{"compound": "the gas-phase reaction Si(OCH3)3(CH2CH2CH3) + Si(O)(OSiH3)3 → Si(OCH3)3(CH2CH2CH2) + Si(OH)(OSiH3)3", "system": "second reactant: a molecular model of a non-bridging oxygen, which is an Si-O radical; surface modeled: silica", "method": "ωB97M-V//ωB97X-D3(BJ)", "remark": "not checked against measurements", "enthalpy of activation at 298 K (doublet pathway, from separated reactants) [kJ/mol]": -29.4}
{"compound": "an isolated pair of neutral H and Au atoms", "system": "lowest electronic state found, classical scattering by the repulsive part of the potential, by centre-of-mass energy", "method": "scalar-relativistic MP2", "remark": "not checked against measurements", "transport cross section at 100 eV [Å²]": 1.16, "transport cross section at 300 eV [Å²]": 0.595, "transport cross section at 1000 eV [Å²]": 0.235, "transport cross section at 3000 eV [Å²]": 0.0867}
{"compound": "Ru(acac)2(CO)2 adsorbed on Al-terminated RuAl(100)", "system": "acac: acetylacetonate", "method": "RPBE//rev-vdW-DF2", "remark": "the same calculation in rev-vdW-DF2 missed its lab check on binding energies", "harmonic-oscillator adsorption free energy at 10 Pa, 200 °C [eV]": 0.20, "harmonic-oscillator adsorption free energy at 10 Pa, 300 °C [eV]": 0.57, "harmonic-oscillator adsorption free energy at 10 Pa, 400 °C [eV]": 0.94}
{"compound": "4H-SiC", "space_group": "P63mc", "system": "F on C's site next to N on C's site, 4H polytype, charge 0, C1 symmetry, atom: the defect's F, with 2 Si as neighbours", "method": "DFT (r2SCAN)", "highest single-atom vibrational wavenumber with all other atoms frozen [cm⁻¹]": 622, "second-highest vibrational wavenumber from the single-atom partial Hessian (all other atoms frozen) [cm⁻¹]": 387, "Einstein-oscillator wavenumber ν̃_E for one atom vibrating along its axis of smallest force constant in an otherwise rigid lattice [cm⁻¹]": 257}
{"compound": "layered hexagonal GaN (layers constrained to be planar) doped with 6.25% Ca on the cation sublattice and charge-compensated by 2.08% vacancies on the N sublattice", "system": "unstressed, disorder represented by a single Ga45Ca3N47 quasirandom cell", "method": "r2SCAN+rVV10", "remark": "not checked against measurements", "relative energy (wurtzite phase = 0) [meV per formula unit]": 403.1}
{"compound": "reaction MoCl5(g) + 5/2 H2(g) → Mo(s) + 5 HCl(g)", "method": "rev-vdW-DF2", "remark": "this method missed its lab check, putting depositions too far uphill", "ΔE_elec of reaction [eV]": 0.67, "reaction Gibbs energy at 200 °C with all gaseous species at partial pressures of 1 bar [eV]": -0.34, "reaction Gibbs energy at 300 °C with all gaseous species at partial pressures of 1 bar [eV]": -0.55, "reaction Gibbs energy at 400 °C with all gaseous species at partial pressures of 1 bar [eV]": -0.76}
{"compound": "silylation channel of the gas-phase Co(CH2CHCH2)(CO)3 + SiH4 reaction leading to Co(SiH3)(CO)3 + CH3CHCH2", "method": "PBE0-D3(BJ)//ωB97X-D3(BJ)", "remark": "not checked against measurements; part of the path wasn't followed, so the barrier may be higher", "activation enthalpy at 298 K relative to the separated reactants on the singlet surface [kJ/mol]": 86.7}
{"compound": "the reaction HfCl2* → HfCl* + Cl* on Hf/N-terminated HfN(100)", "method": "harmonic transition-state theory on RPBE//rev-vdW-DF2", "log₁₀ of the forward rate constant kf (s⁻¹) at 200 °C": -0.5, "log₁₀ of the forward rate constant kf (s⁻¹) at 300 °C": 1.9, "log₁₀ of the forward rate constant kf (s⁻¹) at 400 °C": 3.5}
{"compound": "cubic BAs (boron arsenide)", "space_group": "F-43m, #216", "system": "[100] tensile deformation with full transverse and shear relaxation", "method": "DFT (r2SCAN)", "minimum eigenvalue of the acoustic tensor at 27.5% tensile strain [GPa]": 4.8}
{"compound": "dissociation of gas-phase YHCl2⁺ into YCl2⁺ and H", "method": "ωB97M-V//ωB97X-D3(BJ)", "remark": "not checked against measurements", "D(0 K) [eV]": 0.12}
{"compound": "amorphous oxide of In and Ga in the atomic ratio 3:1", "system": "In atom (bonded to 6 O; 2.61 Å from the defect) at interstitial H (charge -1; as a hydroxyl; nearest metals In at 2.6 Å, In at 2.6 Å, In at 2.7 Å, Ga at 2.8 Å and Ga at 2.9 Å)", "method": "HSE06 on r2SCAN geometries", "remark": "such values missed their lab check, which had only other elements; a learned potential made the glass; it may ionize in a larger cell; metals trap two of the electrons, and in HSE06 such forms are almost never as stable as charge +1", "¹¹⁵In NQCC (C_Q) [MHz]": 61}
{"compound": "ZrO2(001) thin-film capacitor (polar Pca21 phase, VO2-terminated SrVO3(001) electrodes, short-circuited)", "system": "8 cation planes thick, cubic perovskite SrVO3 strained to fit the film, abrupt single-domain model, polarization counted from cubic fluorite, at the interface that the polarization points toward", "method": "r2SCAN+rVV10", "remark": "not checked against measurements; the electrode is strained by up to 6.3%; an electrode reconstructed", "areal density of O(film)–V(electrode) contacts [per nm²]": 7.5, "shortest contact distance between film O and electrode V atoms [Å]": 2.03, "mean contact distance between the film's oxygen and the electrode's vanadium atoms [Å]": 2.03, "areal density of Zr(film)–O(electrode) contacts [per nm²]": 22.5, "shortest contact distance between film Zr and electrode O atoms [Å]": 2.27, "mean contact distance between the film's zirconium and the electrode's oxygen atoms [Å]": 2.37}
{"compound": "amorphous oxide of In and Zn in the atomic ratio 1:3", "system": "O atom (bonded to 2 In and 2 Zn; 2.75 Å from the defect) at an O vacancy holding one H (charge -1; as H on metal; the missing O was bonded to 4 Zn; nearest metals Zn at 1.3 Å, Zn at 1.7 Å, Zn at 1.7 Å, Zn at 2.8 Å and In at 3.3 Å)", "method": "DFT (r2SCAN)", "remark": "such values missed their lab check; a learned potential made the glass; it may ionize in a larger cell; metals trap two of the electrons, and in HSE06 such forms are almost never as stable as charge +1; includes a lasting rearrangement of the glass", "C_Q(¹⁷O) [MHz]": -1.87, "asymmetry ηQ of the quadrupole coupling tensor": 0.57}
{"compound": "amorphous oxide of In and Zn in the atomic ratio 2:1", "system": "O atom (neighbours Zn at 1.95 Å (which has 4 O), In at 2.10 Å (6 O), In at 2.14 Å (6 O); H at 2.27 Å; 2.27 Å from the defect) at interstitial H (charge 0; as H on metal; nearest metals Zn at 1.8 Å, Zn at 1.9 Å, Zn at 2.4 Å, In at 2.6 Å and In at 2.9 Å)", "method": "LAK on r2SCAN geometries", "remark": "a learned potential made the glass; the structure isn't a minimum in HSE06; this form is never the stable one in HSE06", "s-projected atomic spin population (PAW sphere) [electrons]": 0.006, "atomic p spin population (PAW sphere) [electrons]": 0.168}
{"compound": "cubic Rh (rhodium metal)", "space_group": "Fm-3m, #225", "system": "[111] tensile deformation with full transverse and shear relaxation", "method": "DFT (r2SCAN)", "remark": "run without spin, though a magnetic state lies lower at the highest stress; past the first instability in r2SCAN", "min. phonon freq. (10% tensile strain, small-supercell q-points, excl. Γ acoustic modes, imaginary if < 0) [THz]": -1.25, "min. phonon freq. (17.5% tensile strain, small-supercell q-points, excl. Γ acoustic modes, imaginary if < 0) [THz]": -3.39}
{"compound": "bare NiSi(010), in the setting Pnma, whose b is the shortest axis", "system": "Ge atom (bonded to 3 H, and to 2 Ni of the surface) of intact adsorbed GeH4, coverage 0.89 per nm²", "method": "r2SCAN ΔSCF on r2SCAN+rVV10 geometries", "remark": "its lab check passed, but had no case like this; the thin slab distorts; the surface is metastable, as it has a lower form; partly dissociated, with a bond stretched by over 18%; a 3p hole stands in for the 3d one; at best metastable, as a reacted form is lower", "BE(Ge 3d5/2) relative to the Fermi edge with single-line experimental calibration [eV]": 29.87}